First-principles data

Q: What does HSE06 hybrid DFT give for V substituting for Si (site 5 of 5) in CaSi2O5 in P-1 (1 in 8)?
A: The substitutional energy is 1.52 eV.

Task: estimate the r2SCAN meta-GGA result for La substituting for Ba (10-fold site) in Ba3VO5 in I4/mcm (1 in 12) (remark: doubtful).
Answer: substitutional energy 0.30 eV

Task: estimate the N12 result for In on the Al site in AgZn<sub>2</sub>AlTe<sub>4</sub> in I-42m (site fraction 1/4).
Answer: substitutional energy 0.20 eV

Q: What does r2SCAN+SOC give for Zr on the La site in LaAg<sub>2</sub>Al<sub>3</sub> in P6/mmm (site fraction 1/9) (remark: doubtful: it includes the strain energy of another functional's geometry)?
A: The substitutional energy is 1.85 eV.

Q: What does SevenNet-0 (machine-learned potential) give for Ti on the Hf site (14-fold site) in Hf<sub>4</sub>O in Pm-3m (site fraction 1/32)?
A: The substitutional energy is -0.12 eV.

Q: What does MACE-MPA-0 (machine-learned potential) give for Ge substituting for Al (next to 1 N) in In6Al2N5P3 in P1 (1 in 4)?
A: The substitutional energy is 1.87 eV.

Q: What does DFT-LDA give for Fe on the Pd site (site 1 of 3) in Pd<sub>3</sub>CuSe<sub>6</sub> in R3 (site fraction 1/12) (remark: doubtful: it includes the strain energy of another functional's geometry)?
A: The substitutional energy is 0.10 eV.

Task: estimate the HSE06 hybrid DFT result for O on the N site (next to 4 V and 2 W) in V<sub>2</sub>W<sub>2</sub>CN<sub>3</sub> in Fmm2 (site fraction 1/9).
Answer: substitutional energy -0.24 eV

Task: estimate the r2SCAN meta-GGA result for Ni on the Ti site (site 1 of 2) in BaTiO<sub>3</sub> in C222<sub>1</sub> (site fraction 1/6).
Answer: substitutional energy 8.44 eV

Q: What does DFT-LDA give for Au on the Rh site (14-fold site) in Rh<sub>3</sub>Ga<sub>4</sub> in R-3m (site fraction 1/12) (remark: doubtful: it includes the strain energy of another functional's geometry)?
A: The substitutional energy is 1.11 eV.

Task: estimate the MS-B86bl result for S on the Se site in Ba<sub>2</sub>SeTe in Pmmn (site fraction 1/8) (remark: doubtful: it includes the strain energy of another functional's geometry).
Answer: substitutional energy 0.06 eV

Task: estimate the r2SCAN meta-GGA result for Ti on the Hf site (site 2 of 2) in Hf<sub>3</sub>Ta<sub>2</sub>NbC<sub>6</sub> in P-3m1 (site fraction 1/9).
Answer: substitutional energy 0.31 eV

Task: estimate the mBEEF result for W on the Nb site in NbCo<sub>4</sub>Ni in F-43m (site fraction 1/4) (remark: doubtful: it includes the strain energy of another functional's geometry).
Answer: substitutional energy 0.96 eV

Task: estimate the r2SCAN+D3(BJ) result for Se on the Te site (site 1 of 2) in W<sub>3</sub>S<sub>4</sub>Te<sub>2</sub> in Cm (site fraction 1/6).
Answer: substitutional energy -0.95 eV

Task: estimate the r2SCAN meta-GGA result for Zn substituting for Ge (site 2 of 3) in IrGe4 in P3121 (1 in 24).
Answer: substitutional energy 0.48 eV

Task: estimate the DFT (PBEsol) result for Ti on the Hf site in HfZrSn in P31m (site fraction 1/9).
Answer: substitutional energy -0.05 eV

Task: estimate the r2SCAN meta-GGA result for K on the Nb site in Nb<sub>3</sub>S<sub>4</sub> in P6<sub>3</sub>/m (site fraction 1/12).
Answer: substitutional energy 2.41 eV

Q: What does MACE-MPA-0 (machine-learned potential) give for Ni on the Ag site in NaAg<sub>3</sub>S<sub>2</sub> in Fd-3m (site fraction 1/12)?
A: The substitutional energy is 0.42 eV.

Q: What does SevenNet-l3i5 (machine-learned potential) give for Al substituting for Sn (2-fold site) in Sn2InSbSe5 in P21 (1 in 8) (remark: doubtful: it includes the strain energy of another functional's geometry)?
A: The substitutional energy is -0.50 eV.

Q: What does DFT (PBEsol) give for Lu substituting for La in La2Fe2Al2C in C2/m (1 in 8)?
A: The substitutional energy is -0.03 eV.

Task: estimate the MS1 result for Al on the Ti site in Ti<sub>3</sub>Pt in Pm-3n (site fraction 1/24) (remark: doubtful: it includes the strain energy of another functional's geometry).
Answer: substitutional energy -0.14 eV

Q: What does rev-vdW-DF2 give for Ag on the Hg site in stannite Cu<sub>2</sub>HgSiTe<sub>4</sub> in I-42m (site fraction 1/5) (remark: doubtful: it includes the strain energy of another functional's geometry)?
A: The substitutional energy is 0.00 eV.

Q: What does PET-OMat-S+D3(BJ) (machine-learned potential) give for Si on the Mo site in 3R-MoS<sub>2</sub> in R3m (site fraction 1/12)?
A: The substitutional energy is 3.48 eV.

Q: What does SCAN+rVV10 give for Pt substituting for Ag in Ca4AuAg2 in R-3m (1 in 8) (remark: doubtful: it includes the strain energy of another functional's geometry)?
A: The substitutional energy is -1.71 eV.

Task: estimate the DFT (PBEsol) result for Ga substituting for Al in Nb3Al2C in P4132 (1 in 8).
Answer: substitutional energy -0.05 eV

Q: What does r2SCAN+SOC give for P on the As site (next to 3 Ga and 1 In) in InGaAs<sub>2</sub> in Pmm2 (site fraction 1/12)?
A: The substitutional energy is 0.01 eV.

Task: estimate the r2SCAN+SOC result for Rb substituting for K (site 1 of 2) in K3Ta2PbO9 in P-3m1 (1 in 6).
Answer: substitutional energy 0.37 eV

Q: What does HSE06 hybrid DFT give for N substituting for O (site 3 of 7) in La2Zr2GeO9 in C2/m (1 in 18)?
A: The substitutional energy is 5.03 eV.

Task: estimate the DFT (PBEsol) result for As on the P site in Cs<sub>2</sub>PtP<sub>2</sub> in C2/c (site fraction 1/12).
Answer: substitutional energy 0.15 eV

Task: estimate the HSE06+D3(BJ) result for Te on the Se site (site 1 of 4) in TiZr<sub>2</sub>TaSe<sub>8</sub> in C2/m (site fraction 1/16).
Answer: substitutional energy 0.63 eV

Task: estimate the DFT-LDA result for Br on the Se site (site 2 of 3) in HfSn<sub>3</sub>S<sub>5</sub>Se<sub>3</sub> in Cm (site fraction 1/6) (remark: doubtful: it includes the strain energy of another functional's geometry).
Answer: substitutional energy -0.93 eV

Task: estimate the DFT-LDA result for S on the As site in NaCl-type InAs (site fraction 1/16).
Answer: substitutional energy -1.37 eV